DFT results

1. Co2ZnGe (space group P4/mmm), (110) surface, 8.0 Å film: r²SCAN surface energy 1.4 J/m²
2. GePRu2Sr (space group I4mm, tetragonal): r²SCAN lattice constant a 4.168 Å, lattice constant c 10.63 Å